Crystal & System & Method & Remark & Result \\
\hline
loss of the cyclic CCH$_2$CH$_2$CHCHCH$_2$CH$_2$CH ligand from adsorbed Rh(cyclo-CCH$_2$CH$_2$CHCHCH$_2$CH$_2$CH) to the Rh(100) surface, leaving Rh* & - & harmonic transition-state theory on r2SCAN+rVV10//rev-vdW-DF2 & the same calculation in rev-vdW-DF2 missed its lab check on barriers & log10 of the forward rate constant in s⁻¹ at 200 °C 1.8; log10 of the forward rate constant in s⁻¹ at 300 °C 3.9; log10 of the forward rate constant in s⁻¹ at 400 °C 5.3; log10 of the site-normalized backward rate constant in s⁻¹ at unit coverages, 300 °C 4.4 \\
dissociation of IrO(chd)* into IrO* and chd* on Ir(211) & chd: 1,3-cyclohexadiene & harmonic transition-state theory on r2SCAN+rVV10//rev-vdW-DF2 & the same calculation in rev-vdW-DF2 missed its lab check on barriers; an adsorbate's ring lies on the surface, and has nearly left its metal; DFT didn't follow the whole path & log10 of the forward rate constant in s⁻¹ at 200 °C 12.0; log10 of the forward rate constant in s⁻¹ at 300 °C 12.1; log10 of the forward rate constant in s⁻¹ at 400 °C 12.2 \\
the reaction RuHCl3* + H* → RuCl3* + H2* on Al/Ru-terminated RuAl(110) & - & harmonic transition-state theory on RPBE//rev-vdW-DF2 & the path's real top is probably higher; probably too high; only an estimate, as no saddle converged & log10 of the forward rate coefficient in s⁻¹ per surface site at 200 °C, for unit coverages of the reactants 5.1; log10 of the forward rate coefficient in s⁻¹ per surface site at 300 °C, for unit coverages of the reactants 6.7; log10 of the forward rate coefficient in s⁻¹ per surface site at 400 °C, for unit coverages of the reactants 7.9; log10 of the site-normalized backward rate constant in s⁻¹ at unit coverages, 300 °C 12.5 \\
the reaction Ni(CO)4* → Ni(CO)3* + CO* on Ni-terminated δ-Ni2Si(100) (axes b < a < c) precovered with 2.9 N(CH3)2 per nm² & 1.05 nm² cell & harmonic transition-state theory on r2SCAN+rVV10//rev-vdW-DF2 & the same calculation in rev-vdW-DF2 missed its lab check on clean surfaces' barriers; may include the slab's own magnetism; the layer rearranges into a higher form than its reference, and a lower one may exist; an adsorbed state may be short-lived; it may split as it lands; the saddle is mainly another motion than the bond's breaking; may be too fast, as any rise to the separated fragments isn't counted & log10 of the forward rate constant in s⁻¹ at 200 °C 12.4; log10 of the forward rate constant in s⁻¹ at 300 °C 12.4; log10 of the forward rate constant in s⁻¹ at 400 °C 12.5 \\
SiH$_3$N(CH$_3$)$_2$* → SiH$_2$N(CH$_3$)$_2$* + H* on Si-terminated C54-TiSi$_2$(111) with preadsorbed N(CH$_3$)$_2$ at 3.7 nm⁻² & supercell area of 1.36 nm² & harmonic transition-state theory on optB88-vdW//rev-vdW-DF2 & the same calculation in rev-vdW-DF2 missed its lab check on clean surfaces' barriers; an adsorbed state may be short-lived; it may split as it lands; the layer rearranges into a higher form than its reference, and a lower one may exist; may be too fast, as any rise to the separated fragments isn't counted & log10 of the forward rate constant in s⁻¹ at 200 °C 3.9; log10 of the forward rate constant in s⁻¹ at 300 °C 5.0; log10 of the forward rate constant in s⁻¹ at 400 °C 5.7 \\
dissociation of adsorbed RhF$_6$ into adsorbed RhF$_5$ and adsorbed F on Si-terminated MnP-type RhSi(011) (axes b < a < c) precovered with 12.6 Si atoms/nm² & supercell area of 1.58 nm² & harmonic transition-state theory on optB88-vdW//rev-vdW-DF2 & the same calculation in rev-vdW-DF2 missed its lab check on clean surfaces' barriers; the surface itself rearranges; the layer rearranges into a higher form than its reference, and a lower one may exist; an adsorbed state may be short-lived; it may split as it lands; the search may have missed a lower arrangement of the layer; no saddle was found on the path; may be too fast, as any rise to the separated fragments isn't counted; further bonds break past the saddle & log10 of the forward rate constant in s⁻¹ at 200 °C 13.0; log10 of the forward rate constant in s⁻¹ at 300 °C 13.1; log10 of the forward rate constant in s⁻¹ at 400 °C 13.1 \\
the reaction Al(C2H5)(CH3O)* → Al(C2H5)* + CH3O* on Al-terminated D023-ZrAl3(110) & - & harmonic transition-state theory on optB88-vdW//rev-vdW-DF2 & the same calculation in rev-vdW-DF2 missed its lab check on barriers & log10 of the forward rate constant in s⁻¹ at 200 °C 5.4; log10 of the forward rate constant in s⁻¹ at 300 °C 6.6; log10 of the forward rate constant in s⁻¹ at 400 °C 7.4; log10 of the site-normalized backward rate constant in s⁻¹ at unit coverages, 300 °C 8.3 \\
*WCl$_6$ + *H → *WCl$_5$ + *HCl on W(110) & - & harmonic transition-state theory on RPBE//rev-vdW-DF2 & only an estimate, as no saddle converged; further bonds break past the saddle & log10 of the forward rate coefficient in s⁻¹ per surface site at 200 °C, for unit coverages of the reactants 8.2; log10 of the forward rate coefficient in s⁻¹ per surface site at 300 °C, for unit coverages of the reactants 9.0; log10 of the forward rate coefficient in s⁻¹ per surface site at 400 °C, for unit coverages of the reactants 9.6; log10 of the site-normalized backward rate constant in s⁻¹ at unit coverages, 300 °C -0.6 \\
reaction Al(dmap)Cl2* → Al(dmap)Cl* + Cl* on Al/Cu-terminated η2-CuAl(001) (axes b < c < a) & dmap: 1-dimethylamino-2-propoxide & harmonic transition-state theory on RPBE//rev-vdW-DF2 & - & log10 of the forward rate constant in s⁻¹ at 200 °C 11.0; log10 of the forward rate constant in s⁻¹ at 300 °C 11.3; log10 of the forward rate constant in s⁻¹ at 400 °C 11.5; log10 of the site-normalized backward rate constant in s⁻¹ at unit coverages, 300 °C 7.1; log₁₀ of the surface reaction probability per collision from the gas phase at 300 °C -4.2 \\
reaction Co(tmeda)Cl2* → CoCl2* + tmeda* on Co/Si-terminated CoSi2(110) & tmeda: tetramethylethylenediamine & harmonic transition-state theory on rev-vdW-DF2 & this method missed its lab check on barriers; the path may rise further; only an estimate, as no saddle converged & log10 of the forward rate constant in s⁻¹ at 200 °C 6.3; log10 of the forward rate constant in s⁻¹ at 300 °C 7.6; log10 of the forward rate constant in s⁻¹ at 400 °C 8.5; log10 of the site-normalized backward rate constant in s⁻¹ at unit coverages, 300 °C 3.7; log₁₀ of the surface reaction probability per collision from the gas phase at 300 °C 0.0 \\
reaction HfH(cyclo[CCHCHCHCH])(NH)* → HfH(NH)* + cyclo[CCHCHCHCH]* on Hf/N-terminated HfN(100) & - & harmonic transition-state theory on optB88-vdW//rev-vdW-DF2 & the same calculation in rev-vdW-DF2 missed its lab check on barriers; a much lower path may exist & log10 of the forward rate constant in s⁻¹ at 200 °C -8.9; log10 of the forward rate constant in s⁻¹ at 300 °C -5.0; log10 of the forward rate constant in s⁻¹ at 400 °C -2.3; log10 of the site-normalized backward rate constant in s⁻¹ at unit coverages, 300 °C 6.6 \\
CH$_3$CH$_2$OH* → CH$_3$CH$_2$O* + H* step on the (0001) facet of Ru precovered with 1.3 COD per nm² & 1.59 nm² cell, cod: 1,5-cyclooctadiene & harmonic transition-state theory on optB88-vdW//rev-vdW-DF2 & the same calculation in rev-vdW-DF2 missed its lab check on clean surfaces' barriers & log10 of the forward rate constant in s⁻¹ at 200 °C 7.6; log10 of the forward rate constant in s⁻¹ at 300 °C 8.4; log10 of the forward rate constant in s⁻¹ at 400 °C 9.1; log10 of the site-normalized backward rate constant in s⁻¹ at unit coverages, 300 °C 2.3 \\
the reaction SiH2Br2* → SiH2Br* + Br* on Mo(111) & - & harmonic transition-state theory on rev-vdW-DF2 & this method missed its lab check on barriers; it probably has a faster way to split; the saddle is mainly another motion than the bond's breaking; further bonds break past the saddle & log10 of the forward rate constant in s⁻¹ at 200 °C 12.6; log10 of the forward rate constant in s⁻¹ at 300 °C 12.6; log10 of the forward rate constant in s⁻¹ at 400 °C 12.6; log10 of the site-normalized backward rate constant in s⁻¹ at unit coverages, 300 °C -13.0; log₁₀ of the surface reaction probability per collision from the gas phase at 300 °C 0.0 \\
dissociation of Si$_2$H$_6$* into SiH$_3$SiH$_2$* and H* on the Si-terminated TaSi$_2$(10$\bar{1}$2) surface precovered with 11.8 Si atoms/nm² & supercell area of 1.53 nm² & harmonic transition-state theory on r2SCAN+rVV10//rev-vdW-DF2 & the same calculation in rev-vdW-DF2 missed its lab check on clean surfaces' barriers & log10 of the forward rate constant in s⁻¹ at 200 °C 6.4; log10 of the forward rate constant in s⁻¹ at 300 °C 7.4; log10 of the forward rate constant in s⁻¹ at 400 °C 8.1; log10 of the site-normalized backward rate constant in s⁻¹ at unit coverages, 300 °C -4.8; log₁₀ of the surface reaction probability per collision from the gas phase at 300 °C -4.3 \\
dissociation of Ni(cyclo[C(CHCH$_3$)CHCHCHCH])* into Ni* and cyclo[C(CHCH$_3$)CHCHCHCH]* on the Al-terminated NiAl(100) surface & - & harmonic transition-state theory on r2SCAN+rVV10//rev-vdW-DF2 & the same calculation in rev-vdW-DF2 missed its lab check on barriers; the saddle is mainly another motion than the bond's breaking & log10 of the forward rate constant in s⁻¹ at 200 °C 4.9; log10 of the forward rate constant in s⁻¹ at 300 °C 6.3; log10 of the forward rate constant in s⁻¹ at 400 °C 7.2; log10 of the site-normalized backward rate constant in s⁻¹ at unit coverages, 300 °C 7.1 \\
I stripping from SiIOC(CH$_3$)(CHC(CH$_3$)(O))* to SiOC(CH$_3$)(CHC(CH$_3$)(O))* + I* on NiSi(010) with Ni/Si termination (axes b < a < c) & - & harmonic transition-state theory on rev-vdW-DF2 & this method missed its lab check on barriers; the saddle has no imaginary mode on a rigid slab & log10 of the forward rate constant in s⁻¹ at 200 °C 5.1; log10 of the forward rate constant in s⁻¹ at 300 °C 6.5; log10 of the forward rate constant in s⁻¹ at 400 °C 7.5; log10 of the site-normalized backward rate constant in s⁻¹ at unit coverages, 300 °C 6.1 \\
MoO$_2$Cl$_2$* → MoO$_2$Cl* + Cl* step on Si-terminated t-MoSi$_2$(112) at a CH$_3$ precoverage of 6.5 nm⁻² & supercell area of 1.24 nm² & harmonic transition-state theory on RPBE//rev-vdW-DF2 & the surface itself rearranges; the layer rearranges into a higher form than its reference, and a lower one may exist; it may split as it lands; the layer has a lower arrangement that the search missed; may include a further rebuilding of the surface; may be too fast, as any rise to the separated fragments isn't counted & log10 of the forward rate constant in s⁻¹ at 200 °C 11.3; log10 of the forward rate constant in s⁻¹ at 300 °C 11.6; log10 of the forward rate constant in s⁻¹ at 400 °C 11.8 \\
Ta(CH$_3$O)$_5$(NH$_2$)* → Ta(CH$_3$O)$_5$* + NH$_2$* on the N-terminated ε-TaN(10$\bar{1}$1) surface & - & harmonic transition-state theory on optB88-vdW//rev-vdW-DF2 & the same calculation in rev-vdW-DF2 missed its lab check on barriers & log10 of the forward rate constant in s⁻¹ at 200 °C 10.1; log10 of the forward rate constant in s⁻¹ at 300 °C 10.6; log10 of the forward rate constant in s⁻¹ at 400 °C 11.0; log10 of the site-normalized backward rate constant in s⁻¹ at unit coverages, 300 °C -9.6 \\
the reaction cyclo[CH2CH2CH2CH2CH]* → cyclo[CH2CH2CH2CHCH]* + H* on Si-terminated Mo5Si3(110) & - & harmonic transition-state theory on r2SCAN+rVV10//rev-vdW-DF2 & the same calculation in rev-vdW-DF2 missed its lab check on barriers & log10 of the forward rate constant in s⁻¹ at 200 °C 3.4; log10 of the forward rate constant in s⁻¹ at 300 °C 5.0; log10 of the forward rate constant in s⁻¹ at 400 °C 6.1; log10 of the site-normalized backward rate constant in s⁻¹ at unit coverages, 300 °C -0.9 \\
reaction Cu(P(CH3)3)(acac)* → Cu(CH3C(O)CHC(CH2)O)(P(CH3)3)* + H* on Al-terminated θ-CuAl2(001) precovered with 2.7 CH3CH(CH2)CH3 per nm² & 1.83 nm² cell, acac: acetylacetonate & harmonic transition-state theory on optB88-vdW//rev-vdW-DF2 & the same calculation in rev-vdW-DF2 missed its lab check on clean surfaces' barriers; the surface itself rearranges; a bond is so stretched that an adsorbate may be little more than its pieces; the layer rearranges into a higher form than its reference, and a lower one may exist; an adsorbed state may be short-lived; it may split as it lands; the search may have missed a lower arrangement of the layer; may be too fast, as any rise to the separated fragments isn't counted & log10 of the forward rate constant in s⁻¹ at 200 °C -4.4; log10 of the forward rate constant in s⁻¹ at 300 °C -1.3; log10 of the forward rate constant in s⁻¹ at 400 °C 0.8 \\
dissociation of adsorbed Al(CH$_3$)$_2$Cl into adsorbed Al(CH$_3$)$_2$ and Cl on Al/Ir-terminated IrAl(110) with 3.9 preadsorbed Al atoms per nm² & supercell area of 1.02 nm² & harmonic transition-state theory on rev-vdW-DF2 & this method missed its lab check on clean surfaces' barriers; it may split as it lands; may be too fast, as any rise to the separated fragments isn't counted & log10 of the forward rate constant in s⁻¹ at 200 °C 9.4; log10 of the forward rate constant in s⁻¹ at 300 °C 10.1; log10 of the forward rate constant in s⁻¹ at 400 °C 10.6 \\